(10-11)-oriented AlB2-type YB2 surface, 11.4 Å thick / r2SCAN+D3(BJ) / work function: 3.2 eV